Q: What does DFT-HSE06 give for Lu2ZnPtO6 [C2/m, monoclinic] (same cell size and shape as La2ZnPtO6)?
A: The computed electronic band gap is 3.08 eV.